Computed values

MgNiSi3 (space group #65) by r2SCAN -> density 3.64 g/cm³, energy above competing phases 72 meV/atom, cohesive energy 4.27 eV/atom, states at Fermi level 0.22 per eV per atom
Ga3O3(AsO4) (space group #160) by r2SCAN -> density 5.18 g/cm³, energy above competing phases 16 meV/atom, cohesive energy 4.68 eV/atom
K3AuTe (space group #62) by r2SCAN -> density 3.20 g/cm³, energy above competing phases 130 meV/atom, cohesive energy 2.39 eV/atom
β-V2O5 (space group P21/m) by r2SCAN+rVV10 -> density 3.87 g/cm³, energy above competing phases 16 meV/atom, cohesive energy 5.94 eV/atom [measured: V2O5 (Pmmn): density 3.35 g/cm³ (298 K), cohesive energy 5.6292 eV per atom (0 K)]